{"formula": "MnTi₂SnO₆", "sg": "#146", "case": "neutral vacant Ti site (Va(Ti)) (3-fold site), calculated in a cell of 40 atoms", "xc": "PBEsol", "maximum displacement of a host atom from its unrelaxed position [Å]": 0.647}
{"formula": "Mg₃S₂Se", "sg": "#119", "case": "neutral O in an interstitial position (Oᵢ), calculated in a cell of 30 atoms", "xc": "PBEsol", "maximum displacement of a host atom from its unrelaxed position [Å]": 0.730}
{"formula": "spinel zinc indate", "sg": "#227", "case": "neutral F in an interstitial position (Fᵢ), calculated in a cell of 28 atoms", "xc": "PBEsol", "maximum displacement of a host atom from its unrelaxed position [Å]": 0.110}
{"formula": "Sn₂GeSiO₈", "sg": "#5", "case": "neutral interstitial Ge (Geᵢ), calculated in a cell of 24 atoms", "xc": "PBEsol", "maximum displacement of a host atom from its unrelaxed position [Å]": 0.786}
{"formula": "Cd5Hg2SeTe6", "sg": "Imm2", "case": "neutral Cd interstitial, 28-atom cell", "xc": "r²SCAN", "maximum displacement of a host atom from its unrelaxed position [Å]": 1.663}
{"formula": "hcp Pd", "sg": "P63/mmc", "case": "neutral H interstitial, 36-atom cell", "xc": "PBEsol", "maximum displacement of a host atom from its unrelaxed position [Å]": 0.026}
{"formula": "Hf₂IrPtSi₂", "sg": "#26", "case": "neutral Si on the Ir site (Si(Ir)), calculated in a cell of 24 atoms", "xc": "r²SCAN", "maximum displacement of a host atom from its unrelaxed position [Å]": 0.177}
{"formula": "BST50", "sg": "#99", "case": "neutral Li in an interstitial position (Liᵢ), calculated in a cell of 30 atoms", "xc": "PBE", "maximum displacement of a host atom from its unrelaxed position [Å]": 0.459}
{"formula": "CaMg₁₄Mn", "sg": "#38", "case": "neutral C in an interstitial position (Cᵢ), calculated in a cell of 32 atoms", "xc": "PBEsol", "maximum displacement of a host atom from its unrelaxed position [Å]": 0.290}
{"formula": "Bi3Te2S", "sg": "P-3m1", "case": "neutral S interstitial, 36-atom cell", "xc": "PBE+D3(BJ)", "maximum displacement of a host atom from its unrelaxed position [Å]": 0.657}
{"formula": "Au₂PbP₂", "sg": "#63", "case": "neutral vacant Au site (Va(Au)) (3-fold site), calculated in a cell of 30 atoms", "xc": "PBEsol", "maximum displacement of a host atom from its unrelaxed position [Å]": 1.038}
{"formula": "GeSiN2O", "sg": "Cm", "case": "neutral Si interstitial, 30-atom cell", "xc": "PBE", "maximum displacement of a host atom from its unrelaxed position [Å]": 1.889}
{"formula": "SnGePAs", "sg": "#8", "case": "neutral interstitial Ge (Geᵢ), calculated in a cell of 36 atoms", "xc": "PBEsol", "maximum displacement of a host atom from its unrelaxed position [Å]": 1.007}
{"formula": "tungsten disulphide", "sg": "#194", "case": "neutral Li in an interstitial position (Liᵢ), calculated in a cell of 24 atoms", "xc": "PBE+D3(BJ)", "maximum displacement of a host atom from its unrelaxed position [Å]": 0.939}
{"formula": "TiMoS3Se", "sg": "P3m1", "case": "neutral H interstitial, 24-atom cell", "xc": "r2SCAN+D3(BJ)", "maximum displacement of a host atom from its unrelaxed position [Å]": 0.084}
{"formula": "HfZr₅N₆", "sg": "#10", "case": "neutral O in an interstitial position (Oᵢ), calculated in a cell of 24 atoms", "xc": "PBEsol", "maximum displacement of a host atom from its unrelaxed position [Å]": 0.278}
{"formula": "ScSn₃", "sg": "#194", "case": "neutral C in an interstitial position (Cᵢ), calculated in a cell of 24 atoms", "xc": "PBEsol", "maximum displacement of a host atom from its unrelaxed position [Å]": 0.099}
{"formula": "rutile-type vanadium(II) fluoride", "case": "neutral H in an interstitial position (Hᵢ), calculated in a cell of 24 atoms", "xc": "PBE", "maximum displacement of a host atom from its unrelaxed position [Å]": 0.322}
{"formula": "cobalt(II) carbonate", "sg": "#167", "case": "neutral interstitial C (Cᵢ), calculated in a cell of 40 atoms", "xc": "PBE", "maximum displacement of a host atom from its unrelaxed position [Å]": 0.748}
{"formula": "HfRuP", "sg": "#157", "case": "neutral O in an interstitial position (Oᵢ), calculated in a cell of 27 atoms", "xc": "r²SCAN", "maximum displacement of a host atom from its unrelaxed position [Å]": 0.750}
{"formula": "orthorhombic barium orthosilicate", "case": "neutral vacant Ba site (Va(Ba)) (20-fold site), calculated in a cell of 28 atoms", "xc": "PBEsol", "maximum displacement of a host atom from its unrelaxed position [Å]": 0.245}
{"formula": "CdMnSe₂", "sg": "#12", "case": "neutral Mn on the Cd site (Mn(Cd)), calculated in a cell of 32 atoms", "xc": "PBEsol", "maximum displacement of a host atom from its unrelaxed position [Å]": 0.114}
{"formula": "NbO", "sg": "Pm-3m", "case": "neutral H interstitial, 24-atom cell", "xc": "PBEsol", "maximum displacement of a host atom from its unrelaxed position [Å]": 0.005}
{"formula": "bulk Janus 2H-MoSSe", "case": "neutral interstitial S (Sᵢ), +1.5% biaxial strain in the (0001) plane, 24-atom supercell", "xc": "PBE+D3(BJ)", "maximum displacement of a host atom from its unrelaxed position [Å]": 1.064}
{"formula": "Ge₅SiN₈", "sg": "#82", "case": "neutral H in an interstitial position (Hᵢ), calculated in a cell of 28 atoms", "xc": "LDA", "maximum displacement of a host atom from its unrelaxed position [Å]": 0.116}
{"formula": "TiSnS₃Se", "sg": "#156", "case": "neutral O in an interstitial position (Oᵢ), calculated in a cell of 24 atoms", "xc": "PBE+D3(BJ)", "maximum displacement of a host atom from its unrelaxed position [Å]": 0.791}
{"formula": "nickel monosulfide", "sg": "#164", "case": "neutral interstitial Ni (Niᵢ), calculated in a cell of 36 atoms", "xc": "PBEsol", "maximum displacement of a host atom from its unrelaxed position [Å]": 1.163}
{"formula": "Nb₃Sb", "sg": "#131", "case": "neutral C in an interstitial position (Cᵢ), -2.4% biaxial strain in the (001) plane, 32-atom supercell", "xc": "LDA", "maximum displacement of a host atom from its unrelaxed position [Å]": 0.328}
{"formula": "GeSb2S4", "sg": "R3m", "case": "neutral O interstitial, 28-atom cell", "xc": "r2SCAN+rVV10", "maximum displacement of a host atom from its unrelaxed position [Å]": 1.172}
{"formula": "Li2WO4", "sg": "Fd-3m", "case": "neutral O vacancy, 28-atom cell", "xc": "PBEsol", "maximum displacement of a host atom from its unrelaxed position [Å]": 0.566}
{"formula": "SiGe", "sg": "#8", "case": "neutral Cu in an interstitial position (Cuᵢ), calculated in a cell of 30 atoms", "xc": "PBEsol", "maximum displacement of a host atom from its unrelaxed position [Å]": 0.125}
{"formula": "2H-molybdenum diselenide", "case": "neutral interstitial Mo (Moᵢ), calculated in a cell of 24 atoms", "xc": "rev-vdW-DF2", "maximum displacement of a host atom from its unrelaxed position [Å]": 0.161}